LDA predicts that TaZrS4 (P-6m2, no. 187) has a density of states within about 0.2 eV of the Fermi energy of 0.461 states/eV per atom.
PBEsol gives Ge3Sn (P3m1) a density of states within about 0.2 eV of the Fermi energy of 0.098 states/eV per atom.